Computed values

Within HSE06, Ni2FeRhO6 (R3) (R3 order with 100% unlike pairs) (remark: doubtful: the run may have ended in a false, metastable or unconverged electronic or spin state) is found to have a net moment of 0.3 μB/atom.
Ni7Mn (Fm-3m) (at 4 GPa) was studied in HSEsol, where its net moment equals 1.2 μB/atom.
Within r²SCAN, Ni6PtMn2 (C2/m) is found to have a net moment of 1.3 μB/atom.
WRuO5 (C2/c) was studied in r²SCAN, where its net moment equals 0.1 μB/atom.
Within HSE06, RuTlCsBr6 (P42/mmc) is found to have a net moment of 0.2 μB/atom.
Within PBEsol, epsilon-Co (P4132) (-4.5% biaxial strain in the (110) plane, other dimensions held) is found to have a net moment of 1.5 μB/atom. Experiment gives unstrained Co (P63/mmc) a saturation moment per atom of 1.71 μB (298 K).
SnCuO2 (C2/m) was studied in LDA+U, where its net moment equals 0.0 μB/atom.
Within TASK, Fe2Al2BaO7 (P63/m) (at 4.5 GPa) is found to have a net moment of 0.8 μB/atom.